DFT results

crystal & case & functional & remark & result \\
\hline
layer of adsorbed H atoms on Mo/Si-terminated tetragonal MoSi$_2$(110) & supercell area of 1.25 nm² & rev-vdW-DF2 & not checked against measurements & mean formation energy per adsorbate (22.4 per nm², against H2(g)) -0.10 eV; mean formation energy per adsorbate (24.0 per nm², against H2(g)) -0.02 eV \\
CH overlayer on Mo(321) & supercell area of 1.11 nm² & RPBE//rev-vdW-DF2 & the surface itself rearranges; at best metastable in rev-vdW-DF2 & mean formation energy per adsorbate (11.7 per nm², against CH4(g) and H2(g)) 1.07 eV \\
C(ads) layer on Si/Ti-terminated TiSi$_2$(131) (C54 structure with a < b < c) & supercell area of 1.11 nm² & RPBE//rev-vdW-DF2 & not checked against measurements; the surface itself rearranges; may be far too high, as forms that rebuild the surface were set aside & mean formation energy per adsorbate (10.0 per nm², against CH4(g) and H2(g)) 2.30 eV \\
adlayer of tmm on Ru(10-15) & 1.35 nm² cell, tmm: trimethylenemethane & rev-vdW-DF2 & lies above a mixture of thinner and denser layers in rev-vdW-DF2 & mean formation energy per adsorbate (2.2 per nm², against CH4(g) and H2(g)) 2.16 eV \\
SiCl overlayer on Rh(111) & supercell area of 1.01 nm² & rev-vdW-DF2 & - & mean formation energy per adsorbate (7.9 per nm², against SiH4(g), HCl(g) and H2(g)) -2.87 eV; mean formation energy per adsorbate (8.9 per nm², against SiH4(g), HCl(g) and H2(g)) -2.71 eV; mean formation energy per adsorbate (9.9 per nm², against SiH4(g), HCl(g) and H2(g)) -2.45 eV \\
CH$_2$CHCH$_2$ overlayer on Ir(111) & supercell area of 1.03 nm² & optB88-vdW//rev-vdW-DF2 & lies above a mixture of thinner and denser layers in rev-vdW-DF2 & mean formation energy per adsorbate (5.8 per nm², against CH4(g) and H2(g)) 2.73 eV \\